First-principles data

1T-chromium ditelluride by rev-vdW-DF2 -> electronic density of states near the Fermi level (within about 0.2 eV) 0.514 states/eV per atom, avg. Fermi velocity v$_F$ 5.161 10⁵ m/s, spin polarization near E$_F$ 49.13 %, largest local spin magnetic moment μ$_{spin}$ 2.667 Bohr magnetons